Within ωB97M-V//ωB97X-D3(BJ), gaseous Co(MeCp)H⁻ (anion of: hydrido(methylcyclopentadienyl)cobalt) is found to have a spin multiplicity of the ground state of 3.
Within r2SCAN+rVV10//rev-vdW-DF2, the W(110) surface reaction WO(N(CH<sub>3</sub>)<sub>2</sub>) → WO + N(CH<sub>3</sub>)<sub>2</sub> (all species adsorbed) (remark: the same calculation in rev-vdW-DF2 missed its lab check) is found to have an activation energy (E<sub>a</sub>) relative to the adsorbed reactant state of 1.25 eV.
Within optB88-vdW//rev-vdW-DF2, SiHF on the Si-terminated (111) surface of NiSi<sub>2</sub> (remark: the same calculation in rev-vdW-DF2 missed its lab check) is found to have a ΔE<sub>form</sub> with HF, SiH<sub>4</sub> and H<sub>2</sub> gases as the energy reference of -1.44 eV.
the gas-phase dissociative ionization e⁻ + Ir(hfac)(C2H4)2 → Ir(hfac)(C2H4)⁺ + C2H4 + 2 e⁻ (hfac: hexafluoroacetylacetonato) was studied in B2GP-PLYP-D3(BJ)//ωB97X-D3(BJ) (remark: not checked against measurements), where its reaction threshold energy from thermochemistry at 0 K equals 10.46 eV.
Within PBEsol, antipolar orthorhombic (Pbca) Hf0.5Zr0.5O2 with Gd on 6.25% of the cation sites, Ge on 3.12% of the cation sites and compensating vacancies on 1.56% of the O sites (stress-free, one quasi-random Zr15Hf14Gd2GeO63 cell) (remark: not checked against measurements; 4f levels left out) is found to have a calculated energy gap (counting any defect levels) of 3.67 eV.
the gas-phase dissociative ionization e⁻ + InH2(NMe2) → InH(NMe2)⁺ + H + 2 e⁻ was studied in PBE0-D3(BJ)//ωB97X-D3(BJ) (remark: not checked against measurements), where its reaction threshold energy from thermochemistry at 0 K equals 9.41 eV.
C at an interstitial site in monoclinic HfO<sub>2</sub> in P2<sub>1</sub>/c (charge +3, spin 1/2, about C1 symmetry, nucleus: O with 1 C at 1.35 Å and 3 Hf at 2.23 to 2.41 Å, 1.35 Å from the atom with the most spin) was studied in r2SCAN on HSE06 geometries (remark: this charge is never the stable one), where its electric quadrupole interaction constant eQV_zz/h of O-17 equals -7.78 MHz and its site spin magnetisation (Voronoi-cell integration) equals 0.087 electrons.
Within r²SCAN, a regular In–O linkage near the interface of an amorphous Al<sub>2</sub>O<sub>3</sub> film on a bixbyite In<sub>2</sub>O<sub>3</sub>(001) surface (0.3 Å into the amorphous Al2O3 from interface 1, total charge 0, reaction: In-O + H2 → In-H + H-O) (remark: one path at one site in one model; the bonds that change differ from those named; the products have a lower arrangement; only H's modes are counted; not checked against measurements) is found to have a zero-point vibrational energy (ZPVE) correction to the forward barrier height, with H of -0.054 eV, a zero-point energy correction to the forward activation energy, with deuterium of -0.038 eV, a zero-point contribution to the barrier of the back reaction with hydrogen of -0.096 eV, a zero-point vibrational energy correction to the reverse activation barrier, deuterium isotope of -0.068 eV, a ΔE<sub>ZPE</sub> (reaction, H) of 0.042 eV and a ZPE(final state) − ZPE(initial state), D isotope of 0.030 eV.